Q: What does DFT (r2SCAN) give for an O atom (bonded to 1 In and 2 Zn; 1.84 Å from the defect) at interstitial H (charge +1; as a hydroxyl; nearest metals Zn at 2.5 Å, Ga at 2.6 Å, Zn at 2.6 Å, In at 2.6 Å and In at 2.8 Å) in low-density amorphous InGaZnO4 (4.75 g/cm³) (remark: such values missed their lab check; a learned potential made the glass)?
A: The nuclear quadrupole coupling constant C_Q of ¹⁷O is 3.44 MHz and the quadrupole asymmetry parameter η is 0.69.

Task: estimate the LAK on r2SCAN geometries result for an O atom (bonded to 1 In, 2 Ga and 1 Zn at 1.88 to 2.32 Å) in amorphous In-Ga-Zn oxide (In:Ga:Zn = 2:2:1) (defect-free, quenched sample 5) (remark: such values missed their lab check; a learned potential made the glass).
Answer: nuclear quadrupole coupling constant C_Q of ¹⁷O 2.56 MHz

Task: estimate the HSE06 on r2SCAN geometries result for an O atom (bonded to 2 In and 2 Zn at 1.99 to 2.16 Å) in amorphous In-Zn-O with In:Zn = 1:1 (defect-free, quenched sample 4) (remark: such values missed their lab check; a learned potential made the glass).
Answer: nuclear quadrupole coupling constant C_Q of ¹⁷O 3.69 MHz

Q: What does HSE06 on r2SCAN geometries give for an O atom (bonded to 4 In at 2.15 to 2.34 Å) in amorphous In-Zn oxide (In:Zn = 5:1) (defect-free, quenched sample 2) (remark: such values missed their lab check; a learned potential made the glass)?
A: The nuclear quadrupole coupling constant C_Q of ¹⁷O is 3.49 MHz.

Q: What does DFT (r2SCAN) give for an O atom (bonded to 3 In at 2.07 to 2.13 Å) in non-crystalline In2O3 (defect-free, quenched sample 1) (remark: such values missed their lab check; a learned potential made the glass)?
A: The nuclear quadrupole coupling constant C_Q of ¹⁷O is 3.90 MHz and the quadrupole asymmetry parameter η is 0.53.

Task: estimate the DFT (r2SCAN) result for an O atom (bonded to 1 Ga and 2 Zn; 3.46 Å from the defect) at interstitial H (charge -1; as a hydroxyl; nearest metals Zn at 2.4 Å, Ga at 2.5 Å, Zn at 3.0 Å, In at 3.2 Å and Ga at 3.3 Å) in amorphous In-Ga-Zn-O (In:Ga:Zn = 4:2:3) (remark: such values missed their lab check; a learned potential made the glass; it may ionize in a larger cell; metals trap two of the electrons, and in HSE06 such forms are almost never as stable as charge +1; includes a lasting rearrangement of the glass; the sign means little, as η is near 1).
Answer: nuclear quadrupole coupling constant C_Q of ¹⁷O 5.22 MHz and quadrupole asymmetry parameter η 0.94

Task: estimate the r2SCAN with semicore states result for an O atom (bonded to 2 In and 2 Zn at 1.91 to 2.28 Å) in amorphous In-Ga-Zn oxide (In:Ga:Zn = 4:1:1) (defect-free, quenched sample 4) (remark: such values missed their lab check; a learned potential made the glass).
Answer: nuclear quadrupole coupling constant C_Q of ¹⁷O 2.02 MHz

Task: estimate the LAK on r2SCAN geometries result for an O atom (bonded to 2 In, 1 Ga and 1 Zn at 1.90 to 2.20 Å) in amorphous In-Ga-Zn oxide (In:Ga:Zn = 1:2:1) (defect-free, quenched sample 4) (remark: such values missed their lab check; a learned potential made the glass).
Answer: nuclear quadrupole coupling constant C_Q of ¹⁷O -1.36 MHz

Q: What does HSE06 on r2SCAN geometries give for an O atom (bonded to 2 In and 1 Ga; 2.52 Å from the defect) at an O vacancy holding one H (charge -1; as H on metal; the missing O was bonded to 1 In and 2 Ga; nearest metals Ga at 1.7 Å, Ga at 1.9 Å, In at 2.0 Å, In at 3.2 Å and Ga at 3.2 Å) in amorphous In-Ga oxide (In:Ga = 3:1) (remark: such values missed their lab check; a learned potential made the glass; it may ionize in a larger cell; metals trap two of the electrons, and in HSE06 such forms are almost never as stable as charge +1)?
A: The nuclear quadrupole coupling constant C_Q of ¹⁷O is 5.43 MHz.

Q: What does DFT (r2SCAN) give for an O atom (bonded to 3 In and 1 Zn; 3.89 Å from the defect) at interstitial H (charge -1; as a hydroxyl; nearest metals Zn at 2.3 Å, Zn at 2.4 Å, In at 2.5 Å, Zn at 2.8 Å and Zn at 3.1 Å) in amorphous In-Ga-Zn-O (In:Ga:Zn = 1:1:2) (remark: such values missed their lab check; a learned potential made the glass; metals trap two of the electrons, and in HSE06 such forms are almost never as stable as charge +1)?
A: The nuclear quadrupole coupling constant C_Q of ¹⁷O is -2.83 MHz and the quadrupole asymmetry parameter η is 0.36.

Q: What does DFT (r2SCAN) give for an O atom (bonded to 1 Ga and 3 Zn; 3.45 Å from the defect) at interstitial H (charge -1; as H on metal; nearest metals Zn at 1.7 Å, Zn at 1.9 Å, Ga at 2.4 Å, Ga at 3.2 Å and Zn at 3.3 Å) in amorphous Ga-Zn-O with Ga:Zn = 1:1 (remark: such values missed their lab check; a learned potential made the glass; usually not the lowest form at this charge)?
A: The nuclear quadrupole coupling constant C_Q of ¹⁷O is -2.86 MHz and the quadrupole asymmetry parameter η is 0.33.

Task: estimate the HSE06 on r2SCAN geometries result for an O atom (bonded to 1 In, 1 Ga and 1 Zn; 2.75 Å from the defect) at an O vacancy (charge 0; the missing O was bonded to 2 Ga and 1 Zn; nearest metals Ga at 1.4 Å, Ga at 1.6 Å, Zn at 1.7 Å, Ga at 3.1 Å and Ga at 3.5 Å) in amorphous In-Ga-Zn-O (In:Ga:Zn = 1:1:4) (remark: such values missed their lab check; a learned potential made the glass).
Answer: nuclear quadrupole coupling constant C_Q of ¹⁷O 5.07 MHz